HSE06 predicts that a nitrogen–vacancy defect pair (N(O)–V(O)) in theta-Al2O3 (charge 0, spin 1/2, on the O site with 3 Al at a mean 1.83 Å and the O site with 4 Al at a mean 1.93 Å, about Cs symmetry, nucleus: O with 3 Al at 1.75 to 1.87 Å, 3.41 Å from the atom with the most spin, mean of 2 alike) (remark: this charge is never the stable one) has an atomic p spin population ρ_p (PAW sphere) of 0.008 electrons. HSE06 predicts that a scandium–vacancy defect pair (Sc(Hf)–V(O)) in ordered Hf0.5Zr0.5O2 (#7) (polar orthorhombic phase, Hf and Zr in alternate (001) planes, charge +2, spin 1/2, on the O site with 2 Hf and 1 Zr at a mean 2.11 Å, about C1 symmetry, nucleus: O with 2 Zr at 2.17 to 2.27 Å and 1 Sc at 2.24 Å, with the most spin) has an atomic p spin population ρ_p (PAW sphere) of 0.657 electrons. HSE06 gives a carbon–zirconium defect pair (C(O)–Zr(Hf)) in HfO2 (#29) (charge +1, spin 1/2, on the O site with 4 Hf at a mean 2.18 Å, about C1 symmetry, nucleus: O with 2 Hf at 2.03 to 2.08 Å and 1 Zr at 2.24 Å, 2.56 Å from the atom with the most spin) (remark: the electron may be partly the host's own) an atomic p spin population ρ_p (PAW sphere) of 0.029 electrons.